Compound, Symmetry, Case, Functional, Remark, Surface energy σ [J/m²]
YScCSe, R3m, "(11-20) slab, film thickness 3.6 Å", GGA-PBEsol, -, 1.18
Ag8Ga, I4/mmm, "(110) surface, 12.1 Å film", LDA, doubtful: it includes the strain energy of another functional's geometry, 1.28
TiVN, P4/nmm, "(100) slab, film thickness 4.5 Å", r²SCAN, -, 2.87
Ga2Al2NP3, R3m, "(11-20) slab, film thickness 7.3 Å", mBEEF, doubtful: it includes the strain energy of another functional's geometry, 0.51
VPt, P4/mmm, "(101) slab, film thickness 19.8 Å", TM, doubtful: it includes the strain energy of another functional's geometry, 2.74
Sr2BiI, R-3m, "(11-20) slab, film thickness 4.9 Å", PET-MAD-S 1.6 (machine-learned potential), -, 0.47
Sr4Cu2Al3, C2/m, "(110) slab, film thickness 7.8 Å", r²SCAN, -, 0.66
IrAsTe, P21/c, "(010) surface, 12.3 Å film", PET-MAD-S 1.6 (machine-learned potential), -, 1.16
AgAlSe2 (silver aluminum selenide), R-3m, "(10-10) slab, film thickness 5.4 Å", GGA-PBEsol, -, 0.72
CsTlF2, C2/m, "(010) slab, film thickness 8.3 Å", HSE, -, 0.10
LaZrNbN3, P21/m, "(010) slab, film thickness 9.9 Å", GGA-PBEsol, -, 2.08
CaAuInGa, Cmc21, "(010) surface, 10.5 Å film", LDA, doubtful: it includes the strain energy of another functional's geometry, 0.93
hcp barium, P63/mmc, "(0001) slab, film thickness 7.1 Å", r²SCAN+D3(BJ), -, 0.38
Ru2Ir3Co2, C2/m, "(001) slab, film thickness 15.6 Å", PET-OMat-S (machine-learned potential), -, 2.62
Sc3AsTe2, C2/c, "(010) slab, film thickness 6.0 Å", PET-OMAD-S (machine-learned potential), -, 1.23
V2RhC, P63/mmc, "(11-20) surface, 7.1 Å film", HSE, doubtful: it includes the strain energy of another functional's geometry, 2.97
FeCo3Pd2, P3m1, "(11-20) slab, film thickness 7.8 Å", HSE, doubtful: it includes the strain energy of another functional's geometry, 1.56
scheelite-type scandium vanadate, I41/a, "(001) slab, film thickness 7.9 Å", HSE, -, 0.52
CoPt2Ni, R-3m, "(11-20) slab, film thickness 5.3 Å", HSE, doubtful: it includes the strain energy of another functional's geometry, 1.96
PdAu2Cu2Zn2, C2/m, "(001) slab, film thickness 12.5 Å", r²SCAN+SOC, doubtful: it includes the strain energy of another functional's geometry, 1.44
MgScAu2, P63/mmc, "(11-20) slab, film thickness 11.3 Å", GGA-PBEsol, -, 1.27
Ni2AuInSb, P3m1, "(11-20) slab, film thickness 8.5 Å", r²SCAN, -, 0.99
Ca3Cu2O5, Immm, "(010) slab, film thickness 3.8 Å", optPBE-vdW, doubtful: it includes the strain energy of another functional's geometry, 1.24
ScAg2Zn, P4mm, "(110) slab, film thickness 9.4 Å", r²SCAN, -, 1.03
BaPdP, P63/mmc, "(11-20) slab, film thickness 8.3 Å", HSE, doubtful: it includes the strain energy of another functional's geometry, 0.84
SrRh2Sn2, I4/mmm, "(100) surface, 6.6 Å film", HSE, doubtful: it includes the strain energy of another functional's geometry, 1.17
TiTa4Mo5, P4/mmm, "(110) slab, film thickness 6.8 Å", HISS, doubtful: it includes the strain energy of another functional's geometry, 3.03
CaCuO2, Cmcm, "(001) slab, film thickness 7.7 Å", GGA-PBEsol, -, 0.95
TiVCrMn, P4mm, "(110) slab, film thickness 8.2 Å", GGA-PBEsol, -, 2.95
SrPdCuGe2, I-4m2, "(100) slab, film thickness 8.6 Å", HSE12, doubtful: it includes the strain energy of another functional's geometry, 1.02
V2GaC, R3m, "(11-20) slab, film thickness 4.3 Å", MACE-MPA-0 (machine-learned potential), -, 2.62
MgZn2-type KAg2, -, "(10-10) slab, film thickness 9.9 Å", r²SCAN+D3(BJ)-ATM, doubtful: it includes the strain energy of another functional's geometry, 0.46